First-principles data

According to PBEsol, Sr2GaBiO6 (C2/m) has an electron effective mass m* of 0.51 m_e. According to r2SCAN, cubic Cs2NaRhCl6 (Fm-3m) has an electron effective mass m* of 0.81 m_e. At the PBEsol level, trigonal ordered LuIn1.5Ga1.5N4 (P3m1) shows an electron effective mass m* of 0.13 m_e. At the r2SCAN level, Sr2K2AsPO8 (Amm2) shows an electron effective mass m* of 0.51 m_e. According to GLLB-SC, tetragonal ordered Cd0.5Hg0.25Zn0.25Se (P-4m2) has an electron effective mass m* of 0.07 m_e. At the PBEsol level, SnGe3S8 (C2) shows an electron effective mass m* of 0.41 m_e. According to OFR2, triclinic P2S3 (P-1) has an electron effective mass m* of 1.07 m_e. At the rVV10 level, orthorhombic Te3SeO8 (Ama2) (remark: doubtful) shows an electron effective mass m* of 0.62 m_e. At the r2SCAN level, orthorhombic ordered In0.6Ga0.2Al0.2P (Imm2) shows an electron effective mass m* of 0.14 m_e. According to r2SCAN, tetragonal BeAg2SiS4 (I-4) has an electron effective mass m* of 0.26 m_e. According to vdW-DF2, tetragonal Ca3Sc2O6 (I4/mmm) (remark: doubtful) has an electron effective mass m* of 1.63 m_e. At the WC level, tetragonal MgCd2S2Se (I-4m2) shows an electron effective mass m* of 0.15 m_e. At the LDA level, Mg3HgZn2S2Se4 (P1) shows an electron effective mass m* of 0.14 m_e. According to r2SCAN, tetragonal Ag2MgSiTe4 (I-42m) has an electron effective mass m* of 0.15 m_e. At the r2SCAN+rVV10 level, Mn2Pb3Se2Te3 (R3m) (remark: not the ground state) shows an electron effective mass m* of 0.18 m_e. At the r2SCAN+D4 level, Mg2AgInS4 (I-42m) shows an electron effective mass m* of 0.24 m_e. At the LDA level, orthorhombic ordered In0.8Al0.2P (Imm2) shows an electron effective mass m* of 0.08 m_e. According to LDA (VWN), CsMgSb (P4/nmm) has an electron effective mass m* of 0.29 m_e. According to rev-vdW-DF2, triclinic PtTeCl2 (P-1) (remark: doubtful) has an electron effective mass m* of 0.41 m_e. According to r2SCAN, tetragonal Tl2BiOF5 (I4mm) (remark: doubtful: two programs disagree under PBEsol) has an electron effective mass m* of 2.91 m_e. At the BLYP level, HfNF (R-3m) shows an electron effective mass m* of 1.02 m_e. At the LAK level, RbScO2 (R-3m) shows an electron effective mass m* of 0.61 m_e. According to OFR2, Mg2Cd3S3Se2 (R3m) has an electron effective mass m* of 0.17 m_e. According to LDA, trigonal HfPt3S8 (P-3m1) (remark: doubtful: the gap is so narrow that the bands may be inverted) has an electron effective mass m* of 0.55 m_e.